Calculated properties

Calculations on gas-phase TeCl(NCO) fragmenting into Te(NCO) and atomic chlorine with r2SCAN-D4//ωB97X-D3(BJ) (remark: not checked against measurements) yield a BDE at 0 K of 2.57 eV.